First-principles data

(CH3)2NNH2* on Ni(111) | rev-vdW-DF2 | shortest adsorbate-to-substrate N–Ni bond distance 1.99 Å | adsorbate C–N bond length 1.48 Å | length of the N–N bond in the adsorbed state 1.49 Å